Computed values

According to LC-ωPBE-D3(BJ)/SMD//B3LYP-D4, the aqueous cleavage of the Si-N bond of Si(OH)3-NHBH2 (a cluster model of SiBN) by water (3 further explicit waters, in pure water, associative path) (remark: this method missed its lab check; in ωB97M-V/SMD it lies below a neighboring minimum, so is no barrier from that side) has a ΔG‡(TS1) relative to separated reactants (Si–O formation + 2 H transfers, 25 °C) of 92.8 kJ mol⁻¹. At the r2SCAN+rVV10 level, a surface Ir atom (bonded to 9 Ir, and to Cl of the adsorbate; 1.2 Å below the adsorbate-free surface's top heavy atom; one of 2 alike) beside intact adsorbed WCl5 on p(2×2)-O/Ir(111) (0.25 ML, fcc hollow) (coverage 0.98 per nm²) (remark: a bond of the surface opens) shows a d_min(Ir–Ir) of 2.68 Å, a max. Ir-Ir bond distance of 2.75 Å and a bond length between surface Ir and adsorbate Cl of 2.39 Å. At the HSE06 on r2SCAN geometries level, an In atom (neighbours O at 2.10, 2.17, 2.23, 2.25, 2.33 and 2.33 Å; nearest metal Zn at 3.27 Å; 5.01 Å from the defect) at an O vacancy (charge +1; the missing O was bonded to 2 Ga and 1 Zn; nearest metals Ga at 1.7 Å, Ga at 1.7 Å, Zn at 2.6 Å, Ga at 3.3 Å and Zn at 3.5 Å) in amorphous In-Ga-Zn oxide (In:Ga:Zn = 1:3:2) (remark: not checked against measurements; a learned potential made the glass; this method's Ga and In couplings were 30 to 70% too small in two measured radicals; the isotropic part lacks core polarization; this form is never the stable one in HSE06) shows a Fermi contact term for ¹¹⁵In of 80.5 MHz, a ¹¹⁵In hyperfine coupling tensor principal component (smallest in magnitude) of 77.9 MHz, a ¹¹⁵In A-tensor principal value (middle by absolute value) of 78.2 MHz and a largest-magnitude eigenvalue of the In-115 hyperfine matrix of 85.4 MHz. According to r2SCAN+rVV10, t-phase HfO2 (space group P42/nmc) with 12.5 cation% Gd and 12.5 cation% Nb (stress-free, one quasi-random Hf24Gd4Nb4O64 cell) has an effective coordination number of oxygen of 3.1 and a mean bond length of oxygen atoms of 2.123 Å. At the r2SCAN level, the Sn–vacancy complex (Sn_Si–V_Si) in Si-I (in its lowest form at each charge) shows a relaxation volume for q = +1, EF at the VBM of -9.5 Å3, a defect relaxation volume in charge state +1 at EF = E_CBM of -12.3 Å3, a biaxial strain coefficient of the defect formation energy ((001) plane, tensile positive), lowest value over all orientations, charge state +1, Fermi energy at the valence-band edge of 53 meV/%, a largest (most positive) strain derivative of the formation energy among defect orientations, (001) biaxial tension, charge state +1, Fermi level at the valence band maximum of 83 meV/%, a strain derivative of the defect formation energy for uniaxial stress along [110] (tensile strain positive), charge state +1, EF at the VBM, minimum over defect orientations of -48 meV/% and a formation energy change per unit tensile strain under [110] uniaxial stress, highest value over orientations, q = +1, EF at the valence band maximum of 98 meV/%. According to harmonic transition-state theory on optB88-vdW//rev-vdW-DF2, the reaction Ti(CH3CH(CH3)O)3(NH2)* → Ti(CH3CH(CH3)O)3(NH)* + H* on N/Ti-terminated TiN(100) (remark: the same calculation in rev-vdW-DF2 missed its lab check on barriers) has a log10 of the rate constant of the forward reaction in s⁻¹ at 200 °C of -1.2, a log10 of the rate constant of the forward reaction in s⁻¹ at 300 °C of 1.3, a log10 of the rate constant of the forward reaction in s⁻¹ at 400 °C of 3.0 and a log10 kb (s⁻¹ per site, unit coverages) at 300 °C of 6.5. At the RPBE level, the Σ7 (321)[-111] symmetric tilt grain boundary in fcc Rh (remark: not checked against measurements) shows an ideal work of separation of 3.15 J/m2. At the rev-vdW-DF2 level, SiCl2CH3* → SiClCH3* + Cl* on Cu(111) (remark: not checked against measurements) shows a ΔE of reaction with adsorbates at infinite separation of 0.04 eV. According to r2SCAN-D4//PBE0-D3(BJ), the gas-phase reaction Ge(NCO)4 → Ge(NCO)3 + NCO (remark: not checked against measurements) has an enthalpy of bond dissociation at 298 K of 374.6 kJ mol⁻¹. According to optB86b-vdW on r2SCAN geometries, Mo-site Mn in tetragonal molybdenum nitride Mo2N (I4_1/amd) (rich limits set by the pure elements or spontaneous vacancies, ignoring other compounds) (remark: not checked against measurements; the host's order may not be its lowest; the perfect host can distort, which makes this less sure; may not be converged with the cell's size) has a Mn impurity formation energy in the Mo-rich limit, referenced to bulk Mn of -0.40 eV and a Mn impurity formation energy in the N-rich limit, referenced to bulk Mn of -0.65 eV. At the r2SCAN+rVV10 level, the reaction Si-C + HF → Si-F + H-C of one molecule with one Si-C bond in amorphous Si28B24N54C8H10 cell representing SiBCN with 8 at.% H (at one 1.96 Å bond picked as typical, with the attacked Si bonded to 3 N and 1 C, and the leaving C to 1 B and 3 Si at angles of 80°, 108° and 134° to the bond, in the product) (remark: the glass is a bond-switching model; other bonds change too; the molecule splits at another bond first) shows a distance between the attacked Si and the leaving C of 3.42 Å, a separation between the Si under attack and the incoming molecule's F of 1.64 Å, a distance between the F of the molecule and the transferred H of 3.42 Å and a C(leaving)–H(transferred) distance of 1.10 Å. At the r2SCAN level, interstitial H in amorphous In-Ga-Zn oxide (In:Ga:Zn = 3:2:1) (174-atom sample no. 5) (remark: a learned potential made the glass; not checked against measurements; the RPA puts such levels lower in energy) shows a (+1/-1) transition level below the conduction band minimum (most stable site for each charge state, hydride only for charge -1) of -1.09 eV and a defect level +1/-1 below EC (positive = below the CBM), with each charge state at its minimum-energy site of -0.70 eV. According to CCSD(T)//PBE0-D3(BJ), the gas-phase reaction Ti(NMe2)4(NH3) → Ti(NMe2)4 + NH3 (remark: not checked against measurements; a ligand is only loosely held) has an enthalpy of bond dissociation at 298 K of 13.7 kJ mol⁻¹. At the transition-state theory on r2SCAN+rVV10 level, the reaction N-H* + Ru(PhEt)(Et-chd) → N-Ru(Et-chd)(PhEt·H)* (Ru(PhEt)(Et-chd) = (1-ethyl-1,4-cyclohexadiene)(ethylbenzene)ruthenium) at a full inhibitor layer of acetylacetone (enol) (bound by Hacac + NH2* → C5H7O2* + NH3; 3.4 per nm²), less one molecule per cell, on a-Si3N4 with 4.3 NH2/nm² and 4.3 NH/nm² (1.16 nm² cell, gas at 10 Pa) (remark: not checked against measurements; a higher saddle may lie on the way; its edge-sharing tetrahedra may be unusually reactive; one patch of a glass that a learned potential made; the slab has a lower form; with estimated vibrations) shows a log10 of the forward prefactor in s⁻¹ at 250 °C, with the adsorbed state as the initial state of 12.6 and a log10[k(250 °C)/s⁻¹] for the adsorbed precursor state reacting of -14.5. According to harmonic transition-state theory on rev-vdW-DF2, dissociation of adsorbed cyclo[C(CC)CHCHC(CH)CHCH] into cyclo[C(C)CHCHC(CC)CHCH]* and H* on Ru(0001) (remark: this method missed its lab check on barriers) has a log10 of the rate constant of the forward reaction in s⁻¹ at 200 °C of 9.4, a log10 of the rate constant of the forward reaction in s⁻¹ at 300 °C of 10.2, a log10 of the rate constant of the forward reaction in s⁻¹ at 400 °C of 10.7 and a log10 kb (s⁻¹ per site, unit coverages) at 300 °C of 7.5. According to r2SCAN, an O atom (bonded to 2 In and 1 Ga; 2.69 Å from the defect) at an O vacancy holding two H (charge 0; as two H on metals; the missing O was bonded to 4 In; nearest metals In at 2.2 Å, In at 2.2 Å, In at 2.2 Å, In at 2.3 Å and In at 3.7 Å) in amorphous In-Ga-Zn oxide (In:Ga:Zn = 4:1:1) (remark: such values missed their lab check; a learned potential made the glass; includes a lasting rearrangement of the glass) has an oxygen-17 quadrupolar coupling C_Q of 4.74 MHz and a ηQ of 0.31.